{"compound": "OsTcWSc", "space_group": "F-43m, cubic", "method": "DFT-PBEsol", "electron-phonon resistivity ρe-ph at 300 K in the lowest-resistivity direction (SOC included) [uOhm cm]": 9.89, "ρ_max/ρ_min over crystal directions (SOC included)": 1, "ρph(77 K) from Ziman's formula (SOC included) [uOhm cm]": 1.24, "temperature coefficient of the phonon-limited resistivity at 300 K with spin-orbit coupling [% per K]": 0.376, "Drude relaxation time at 300 K with spin-orbit coupling [fs]": 45.5, "Drude plasma frequency ωp from PBEsol with SOC [eV]": 3.30}
{"compound": "Al2OsTc", "space_group": "P4/nmm, tetragonal", "method": "DFT-PBEsol", "electron-phonon resistivity ρe-ph at 300 K in the lowest-resistivity direction (SOC included) [uOhm cm]": 22.88, "ρ_max/ρ_min over crystal directions (SOC included)": 6.15, "ρph(77 K) from Ziman's formula (SOC included) [uOhm cm]": 4.46, "temperature coefficient of the phonon-limited resistivity at 300 K with spin-orbit coupling [% per K]": 0.374, "Drude relaxation time at 300 K with spin-orbit coupling [fs]": 12.7, "Drude plasma frequency ωp from PBEsol with SOC [eV]": 3.48}